DFT results

We ran PBEsol+U on Ca6NbO8 in Fm-3m, no. 225 and found that its highest polar longitudinal frequency is 583 cm-1.
When brannerite-type CuV2O6 in C2/m is calculated with r2SCAN and HSE06, the highest polar longitudinal frequency is 989 cm-1.
When BaLaAgS3 in Cmcm is calculated with r2SCAN and r2SCAN+rVV10, the highest polar longitudinal frequency is 283 cm-1.
We ran r2SCAN+U and HSE06 on Ba2FeInO5 in Imma, no. 74 and found that its highest polar longitudinal frequency is 770 cm-1.